dissociation of adsorbed CH₃OH into adsorbed CH₃ and adsorbed OH on Ru(0001) bearing 1.9 1,3-cyclohexadiene molecules per nm², 1.59 nm² cell, chd: 1,3-cyclohexadiene
functional: RPBE//rev-vdW-DF2
remark: a structure isn't fully relaxed; the clean surface's cell may differ in width
TS energy shift, covered minus clean surface, gas-referenced: -0.11 eV

the reaction CH3CH2I* → CH2CH2I* + H* on Mo(110) precovered with 2.3 (Cp) per nm², 1.75 nm² cell
functional: RPBE//rev-vdW-DF2
remark: the clean surface's value is doubtful; the saddle is mainly another motion than the bond's breaking; the clean surface's cell may differ in width; further bonds break past the saddle
TS energy shift, covered minus clean surface, gas-referenced: 0.44 eV